Calculated properties

PET-OMAD-S (machine-learned potential) gives Sr6Si2N in #225 an arithmetic mean of the Voigt and Reuss shear moduli of 27.29 GPa, an E_VRH of 63.24 GPa, an elastic constant C11 of 64.89 GPa, an elastic constant C12 of 13.89 GPa, an elastic constant C44 of 28.55 GPa and a νH of 0.159.